Calculated properties

When AgHgInTe3 (space group #8) is calculated with LMBJ, the electron effective mass is 0.07 mₑ.